Simulation summary

DFT-PBEsol predicts that omeiite (OsAs<sub>2</sub>) has a polycrystalline shear wave velocity of 3.384 km/s and a Debye temperature (elastic) of 434.6 K.
DFT-PBEsol gives rhombohedral InScN<sub>2</sub> in R3m ((0001) plane strained biaxially by -0.8%) a polycrystalline shear wave velocity of 2.909 km/s and a Debye temperature (elastic) of 398.5 K.
PET-OMAD-S (machine-learned potential) gives tetragonal Ru<sub>2</sub>TiSc in P4/mmm a polycrystalline shear wave velocity of 2.960 km/s and a Debye temperature (elastic) of 401.2 K.
DFT-PBEsol predicts that cubic Sr<sub>4</sub>SeO<sub>3</sub> in Pm-3m has a polycrystalline shear wave velocity of 3.108 km/s and a Debye temperature (elastic) of 372.0 K.